Simulation summary

[r2SCAN molecular dynamics] GaN (0001) bearing three Cl atoms for each four Ga atoms of the top layer, one impact of a neutral 50 eV Ar atom, incident along the normal, on a line that passes 1.65 Å from Cl 1.8 Å above the top and 1.91 Å from Cl 1.8 Å above the top, slab at 0 K (remark: the total energy wasn't well conserved; one trajectory, not a mean): final kinetic energy E_k of the atoms left behind after a 694 fs simulation = 7.57 eV, final potential energy gain after 694 fs = 17.87 eV, final energy loss to the surrounding solid through damping after 694 fs = 19.22 eV
[r2SCAN molecular dynamics] Si0.5Ge0.5(100)-p(2×2) (clean, buckled dimers), one impact of a neutral 50 eV Ar atom, perpendicular impact, aimed 0.68 Å laterally from a Ge atom lying 4.4 Å beneath the top and 1.25 Å from a Si atom 5.8 Å beneath the top, 0 K slab (remark: the slab is thin for this impact; one trajectory, not a mean): final kinetic energy E_k of the atoms left behind after a 549 fs simulation = 4.60 eV, final potential energy gain after 549 fs = 16.59 eV, final energy loss to the surrounding solid through damping after 549 fs = 18.43 eV
[r2SCAN molecular dynamics] fluorinated monoclinic HfO2(-111) surface with 18.3 F atoms per nm², one impact of a neutral 25 eV Br atom, normal incidence aimed 1.14 Å from F and 1.30 Å from Hf, these being 1.0 Å above and 0.5 Å below the top respectively, slab at 0 K (remark: one trajectory, not a mean): final kinetic energy E_k of the atoms left behind after a 371 fs simulation = 8.24 eV, final potential energy gain after 371 fs = 7.59 eV, final energy loss to the surrounding solid through damping after 371 fs = 8.08 eV
[r2SCAN molecular dynamics] p(2×2)-reconstructed clean Si(100) with buckled dimers, one impact of a neutral 25 eV F atom, 0° off normal, aimed 0.1 Å from the uppermost Si, initial line of flight 0.10 Å from top Si and 1.82 Å from Si at depth 1.4 Å, T_sub = 0 K (remark: the pseudopotentials make the closest collision's repulsion too low; the slab is thin for this impact; an atom too slow to escape was removed all the same; one trajectory, not a mean): final kinetic energy E_k of the atoms left behind after a 346 fs simulation = 4.52 eV, final potential energy gain after 346 fs = 15.38 eV, final energy loss to the surrounding solid through damping after 346 fs = 5.54 eV
[r2SCAN molecular dynamics] substrate-free single-layer h-BN, one impact of a neutral 25 eV Ar atom, incident along the normal, on a line that passes 0.08 Å from N at the top and 1.38 Å from B at the top, slab at 0 K (remark: one trajectory, not a mean): final kinetic energy E_k of the atoms left behind after a 376 fs simulation = 7.77 eV, final potential energy gain after 376 fs = 7.02 eV, final energy loss to the surrounding solid through damping after 376 fs = 7.81 eV
[r2SCAN molecular dynamics] restructured a-Si3N4 with NH2 and NH, one impact of a neutral 25 eV H atom, incident along the normal, aimed at a point 0.1 Å from the highest Si atom, on a line that passes 0.60 Å from H 0.7 Å above the top and 0.66 Å from N at the top, slab at 0 K (remark: one trajectory, not a mean; a learned potential made the glass): final kinetic energy E_k of the atoms left behind after a 114 fs simulation = 2.50 eV, final potential energy gain after 114 fs = 2.27 eV, final energy loss to the surrounding solid through damping after 114 fs = 0.47 eV
[r2SCAN molecular dynamics] α-cristobalite SiO2(101) surface with 4.9 Cl atoms per nm², one impact of a neutral 25 eV Ar atom, normal incidence, aimed 0.1 Å from the highest Si atom, on a line passing 0.79 Å from an Cl 1.9 Å above the top and 0.10 Å from an Si at the top, slab at 0 K (remark: one trajectory, not a mean): final kinetic energy E_k of the atoms left behind after a 382 fs simulation = 5.25 eV, final potential energy gain after 382 fs = 10.30 eV, final energy loss to the surrounding solid through damping after 382 fs = 8.96 eV
[r2SCAN molecular dynamics] uncovered TiN(100) substrate, one impact of a neutral 35 eV Ar atom, normal incidence, aimed 0.1 Å from the highest atom (N), path passing 0.10 Å from N at the top and 0.10 Å from Ti 2.2 Å below the top, slab at 0 K (remark: one trajectory, not a mean): final kinetic energy E_k of the atoms left behind after a 230 fs simulation = 9.43 eV, final potential energy gain after 230 fs = 10.36 eV, final energy loss to the surrounding solid through damping after 230 fs = 7.89 eV